{"compound": "α-cristobalite SiO2(101) surface with 4.9 single silanol groups/nm²", "system": "reaction O-H* + Si2Cl6 + H2O → O-Si(SiCl3)Cl2* + HCl + H2O (first ligand exchange; SiCl3 = trichlorosilyl), computational cell spanning 1.63 nm^2", "method": "transition-state theory on rev-vdW-DF2//r2SCAN+rVV10", "remark": "r2SCAN+rVV10 missed its lab check on barriers; the products lie above the transition state", "common logarithm of the rate coefficient in s⁻¹ for reaction from the adsorbed state at T = 100 °C": 4.2, "common logarithm of the rate coefficient in s⁻¹ for reaction from the adsorbed state at T = 200 °C": 5.6, "common logarithm of the rate coefficient in s⁻¹ for reaction from the adsorbed state at T = 300 °C": 6.4, "common logarithm of the rate coefficient in s⁻¹ for reaction from the adsorbed state at T = 400 °C": 7.0}
{"compound": "β-Si3N4(0001) with 6.0 NH2 and 6.0 NH per nm²", "system": "etch step (*N)2(*NH)Si(OCH3) + HF(g) → (*N)2(*NH)SiF + CH3OH(g) (HF replacing OCH3), 1.50 nm² cell", "method": "transition-state theory on HSE06-D3(BJ)//r2SCAN+rVV10", "remark": "r2SCAN+rVV10 missed its lab check on barriers", "common logarithm of the rate coefficient in s⁻¹ for crossing the barrier from the adsorbed state at 25 °C": -24.7, "common logarithm of the rate coefficient in s⁻¹ for crossing the barrier from the adsorbed state at 250 °C": -9.0, "common logarithm of the rate coefficient in s⁻¹ for crossing the barrier from the adsorbed state at 600 °C": -0.7}